DFT results

We ran mBEEF on Ti8Cr in I4/mmm (remark: doubtful: it includes the strain energy of another functional's geometry) and found that its enthalpy of formation is 0.14 eV per atom. When Zr2GeSiO8 in I-4 is calculated with GGA-PBEsol, the enthalpy of formation is -2.95 eV per atom.